Computed values

Within r²SCAN, contact part, cubic Fe4NbTi (space group F-43m, #216) (element: Fe) is found to have a Fermi-contact part of the iron hyperfine field (HFF) of 14.5 T.